Computed values

Task: estimate the r²SCAN+rVV10 result for one Cl atom on free-standing graphene with a single C vacancy whose 3 rim atoms are replaced by N (remark: bonds of the sheet break open; the atom probably desorbs more easily than it passes).
Answer: zero-point correction to the barrier for crossing the sheet from where the species lands 0.02 eV